Formula & Space group & System & Theory & Remark & Result \\
\hline
ZrPd2Cu & Pmmn & - & HISS & - & density of electronic states g(E) within roughly 0.4 eV on either side of the Fermi level 0.319 states/eV per atom \\
Ti$_{2}$PdIn & No. 123 & - & DFT-PBEsol & - & density of electronic states g(E) within roughly 0.4 eV on either side of the Fermi level 1.154 states/eV per atom \\
LaNiIn & P31m & - & r2SCAN+SOC & - & density of electronic states g(E) within roughly 0.4 eV on either side of the Fermi level 0.692 states/eV per atom \\
IrSn$_{2}$ & No. 225 & Be-for-Sn substitution (Be$_{\mathrm{Sn}}$), 3.12% Be & DFT-PBEsol & - & density of electronic states g(E) within roughly 0.4 eV on either side of the Fermi level 0.474 states/eV per atom \\
PdNi4In & F-43m & Pb substituting for In, 1 in 4 & DFT-HSE06 & - & density of electronic states g(E) within roughly 0.4 eV on either side of the Fermi level 0.615 states/eV per atom \\
LaYCoIn & No. 36 & - & DFT-PBEsol & - & density of electronic states g(E) within roughly 0.4 eV on either side of the Fermi level 0.736 states/eV per atom; ΔH$_{mix}$ relative to La$_{2}$CoIn (Cmcm) and Y$_{2}$CoIn (Cmcm) -4.448 meV atom⁻¹ \\
Zn$_{3}$Ga$_{2}$Ge$_{3}$N$_{8}$ & No. 35 & Pb-for-Ga substitution (Pb$_{\mathrm{Ga}}$) (site 1 of 2), 1 in 4 & r2SCAN+SOC & - & density of electronic states g(E) within roughly 0.4 eV on either side of the Fermi level 0.081 states/eV per atom \\
Ca3Mg2Ag & P4/mmm & - & DFT-PBEsol & - & density of electronic states g(E) within roughly 0.4 eV on either side of the Fermi level 0.751 states/eV per atom \\
Fe$_{3}$PtNi$_{4}$ & No. 47 & - & DFT-r2SCAN & - & density of electronic states g(E) within roughly 0.4 eV on either side of the Fermi level 0.705 states/eV per atom; spin polarization near E$_{F}$ -57.70 %; largest single-site spin moment (m$_{max}$) 3.209 Bohr magnetons \\
HfZrCGe & No. 187 & - & optB86b-vdW & - & density of electronic states g(E) within roughly 0.4 eV on either side of the Fermi level 0.368 states/eV per atom \\
Mg$_{8}$LaAg$_{4}$ & No. 139 & neutral La vacancy (V$_{\mathrm{La}}$), 52-atom cell & DFT-PBEsol & - & density of electronic states g(E) within roughly 0.4 eV on either side of the Fermi level 0.503 states/eV per atom \\
Hf$_{2}$ZrC$_{2}$N & No. 156 & Nb-for-Hf substitution (Nb$_{\mathrm{Hf}}$) (next to 3 C and 3 N), 1 in 8 & DFT-HSE06 & - & density of electronic states g(E) within roughly 0.4 eV on either side of the Fermi level 0.164 states/eV per atom \\
Ti$_{2}$Ir & No. 139 & - & DFT (LDA) & - & density of electronic states g(E) within roughly 0.4 eV on either side of the Fermi level 0.568 states/eV per atom \\
PbNbF$_{6}$ & No. 225 & Bi-for-Nb substitution (Bi$_{\mathrm{Nb}}$), 1 in 4 & DFT-r2SCAN & - & density of electronic states g(E) within roughly 0.4 eV on either side of the Fermi level 0.742 states/eV per atom \\
Sc$_{8}$As$_{3}$PTe$_{3}$ & No. 166 & - & DFT-r2SCAN & - & density of electronic states g(E) within roughly 0.4 eV on either side of the Fermi level 0.540 states/eV per atom \\
Ti$_{2}$PtCuAl$_{2}$ & No. 187 & Hf-for-Ti substitution (Hf$_{\mathrm{Ti}}$), 1 in 16 & MS-PBEl & doubtful: the cells may differ in a second way, such as a distortion that only some of them made, so their differences needn't come from the stated change & density of electronic states g(E) within roughly 0.4 eV on either side of the Fermi level 0.681 states/eV per atom \\